DFT results

When the (001) surface of Mg2MnN2 (space group C2/m) is calculated with r2SCAN+rVV10 (remark: may be polar), the surface energy is 0.99 J/m².
When the (102) surface of TiP2 (space group Pnma) is calculated with r²SCAN, the surface energy is 1.25 J/m².
When the (101) surface plane of monoclinic TaIr4Si (space group P21/m) is calculated with r²SCAN, the surface energy is 2.40 J/m².
We ran r²SCAN on the (001) surface plane of orthorhombic Pd9Au2Hg2InSb2 (space group Amm2) and found that its surface energy is 0.76 J/m².
We ran r²SCAN on the (010) surface plane of orthorhombic Zr3In (space group Cmcm) and found that its surface energy is 1.11 J/m².
When the (001) surface of NiPb (space group P4/nmm) is calculated with r²SCAN, the surface energy is 0.23 J/m².
We ran r²SCAN on the (0001) surface plane of hexagonal Ta3Au2N2 (space group P63/mmc) and found that its surface energy is 1.09 J/m².
When the (011) surface of BaSr3Ga2Nb2O12 (space group Ibam) is calculated with r²SCAN, the surface energy is 1.32 J/m².
When the (11-26) surface plane of rhombohedral Zr4W3Re5 (space group R-3m) is calculated with PBEsol, the surface energy is 3.09 J/m².
When the (101) surface plane of orthorhombic VCrB8 (space group Pmmm) (no spin) is calculated with r²SCAN, the surface energy is 2.38 J/m².
When the (3-1-21) surface plane of rhombohedral Mg3Cd(O2)F6 (space group R-3) is calculated with r2SCAN+rVV10 (remark: perhaps lowered by a distortion), the surface energy is 0.81 J/m².
We ran r²SCAN on the (001) surface plane of monoclinic TaReO6 (space group P21) and found that its surface energy is 0.32 J/m².
We ran r²SCAN on the (001) surface plane of tetragonal YPd5Hg2 (space group I4/mmm) and found that its surface energy is 1.02 J/m².
We ran r²SCAN on the (0001) surface plane of hexagonal WSi2N4 (space group P63/mmc) and found that its surface energy is 0.05 J/m².
We ran r²SCAN on the (010) surface plane of monoclinic BaSrLuH7 (space group C2/c) and found that its surface energy is 0.45 J/m².
When the (110) surface plane of orthorhombic In16SnSe7S16 (space group Cmm2) is calculated with r²SCAN, the surface energy is 0.35 J/m².